Simulation summary

NbWMo2S8 (P3m1, no. 156), neutral V_S center (site 4 of 8), 36-atom supercell by GFN1-xTB (tight binding) -> density of states within about 0.4 eV of the Fermi level 0.292 states/eV per atom
SnGe5Si2 (P3m1, no. 156) by DFT-LDA -> density of states within about 0.4 eV of the Fermi level 0.077 states/eV per atom
rock-salt HfC (Fm-3m), Sc substituting for Hf, 1 in 16 by SCAN -> density of states within about 0.4 eV of the Fermi level 0.136 states/eV per atom
TiSi (Cmmm, no. 65), neutral V_Ti center, 32-atom supercell by GGA-PBE -> density of states within about 0.4 eV of the Fermi level 0.665 states/eV per atom
1T'-MoTe2, Sb_Te center (site 3 of 4), 1 out of 16 by DFT-LDA -> density of states within about 0.4 eV of the Fermi level 0.360 states/eV per atom
Ni3In2S2 shandite, neutral V_Ni center, 28-atom supercell by GGA-PBE -> density of states within about 0.4 eV of the Fermi level 0.469 states/eV per atom
Na2Al2SiGe (P4mm, no. 99) by r2SCAN meta-GGA -> density of states within about 0.4 eV of the Fermi level 0.114 states/eV per atom
NbMoN2 (P3m1), neutral Mo vacancy (site 2 of 2), 32-atom cell by GGA-PBE -> density of states within about 0.4 eV of the Fermi level 0.356 states/eV per atom
Ti4C3N (Pm-3m, no. 221), O_N center, 1 out of 4 by LAK -> density of states within about 0.4 eV of the Fermi level 0.234 states/eV per atom
GeSb2Se4 (R-3m, no. 166), neutral V_Ge center, 28-atom supercell by GGA-PBEsol -> density of states within about 0.4 eV of the Fermi level 0.380 states/eV per atom
Hf2Ti5N7 (P-1, no. 2), neutral V_N center (site 4 of 4), 28-atom supercell by r2SCAN meta-GGA -> density of states within about 0.4 eV of the Fermi level 0.411 states/eV per atom
LiZn (Cmmm) by r2SCAN meta-GGA -> density of states within about 0.4 eV of the Fermi level 0.287 states/eV per atom
Hf5Zr2NbN8 (Pm, no. 6), O_N center (site 4 of 8), 12.5% O substitution by r2SCAN meta-GGA -> density of states within about 0.4 eV of the Fermi level 0.284 states/eV per atom
KIr4O8 (I4/m, no. 87) by GGA-PBE (remark: doubtful) -> density of states within about 0.4 eV of the Fermi level 0.539 states/eV per atom
LiYGa4 (P-6m2), Hf substituting for Y, 16.7% Hf by GGA-PBE (remark: doubtful) -> density of states within about 0.4 eV of the Fermi level 0.190 states/eV per atom
SiGe5C2 (P-42m) by GFN1-xTB (tight binding) -> density of states within about 0.4 eV of the Fermi level 0.101 states/eV per atom, shear modulus (Hill average) 45.91 GPa, Young's modulus (Hill average) 118.9 GPa, energy of mixing from Si3Ge5 and Ge5C3 in the P-43m structure 128.5 meV/atom, Poisson's ratio (Hill average) 0.295, Vickers hardness (empirical estimate) 6.932 GPa
Pb4Sb (P-1, no. 2), Al_Pb center (next to 10 Pb and 2 Sb), 1 out of 28 by GGA-PBE (remark: doubtful: the cells may differ in a second way, such as a distortion that only some of them made, so their differences needn't come from the stated change) -> density of states within about 0.4 eV of the Fermi level 0.546 states/eV per atom
WS2 (Pmn21, no. 31) by rev-vdW-DF2 -> density of states within about 0.4 eV of the Fermi level 0.297 states/eV per atom
FePt4Ni3 (P-4m2, no. 115) by DFT-LDA -> density of states within about 0.4 eV of the Fermi level 1.316 states/eV per atom, spin polarisation near the Fermi level -22.66 %, largest spin moment on one atom 2.801 μB
cubic Laves phase TiCo2, neutral Ti_Co center, 24-atom supercell by WC -> density of states within about 0.4 eV of the Fermi level 1.328 states/eV per atom
Si4C3Ge (Amm2, no. 38), Ga_Si center (next to 4 C), 1 out of 16 by GGA-PBEsol -> density of states within about 0.4 eV of the Fermi level 0.081 states/eV per atom
WSiC2 (P3m1, no. 156), P_C center (next to 3 Si and 1 W), 6.25% P substitution by GGA-PBE -> density of states within about 0.4 eV of the Fermi level 0.312 states/eV per atom
Ti2AlN (P63/mmc, no. 194), neutral Al_i center, 32-atom supercell by GGA-PBEsol -> density of states within about 0.4 eV of the Fermi level 0.437 states/eV per atom
omega-phase Ti, Sc_Ti center (11-fold site), 5.56% Sc substitution by rev-vdW-DF2 -> density of states within about 0.4 eV of the Fermi level 1.189 states/eV per atom